Within dielectric-dependent PBE0, the gallium nitride/amorphous Ti0.8B0.2O1.38N0.35 interface (remark: a learned potential made the glass) is found to have a calculated gate dielectric bandgap of 3.975 eV.

As measured, TiN on ZrO2 has a Schottky barrier for electrons of 2 eV (film, in ZrO2/SrO/ZrO2 capacitor stack, approximate, internal photoemission). Within r2SCAN+rVV10 with HSE06 band edges, the titanium nitride (001)/zirconia (001) (tetragonal zirconia type) interface is found to have a Schottky barrier to the conduction band of 1.13 eV.